{"formula": "gas-phase dissociative electron attachment e⁻ + SiCpH3 → SiH3 + Cp⁻", "xc": "r²SCAN-D4//ωB97X-D3(BJ)", "remark": "not checked against measurements", "thermochemical threshold at 0 K [eV]": 1.02}
{"formula": "polar orthorhombic (Pca21) ZrO2 with S on 6.25% of the anion sites", "case": "Zr32O60S4 cell at its equilibrium lattice parameters", "xc": "LDA", "remark": "not checked against measurements", "tr(ε_∞)/3": 6.08}
{"formula": "gaseous ScHCl2⁻", "case": "doublet, anion of: dichlorohydridoscandium", "xc": "ωB97X-D3(BJ)", "harmonic vibrational wavenumber (mode 1 of 6, in increasing order) [cm^-1]": 89, "harmonic vibrational wavenumber (mode 2 of 6, in increasing order) [cm^-1]": 165, "harmonic vibrational wavenumber (mode 3 of 6, in increasing order) [cm^-1]": 305, "harmonic vibrational wavenumber (mode 4 of 6, in increasing order) [cm^-1]": 342, "harmonic vibrational wavenumber (mode 5 of 6, in increasing order) [cm^-1]": 448, "harmonic vibrational wavenumber (mode 6 of 6, in increasing order) [cm^-1]": 1329}
{"formula": "aqueous SiF3-GeH3", "case": "before any attack on the bond shown by the dash", "xc": "B3LYP-D4/C-PCM", "Si–Ge distance to the leaving group [Å]": 2.375}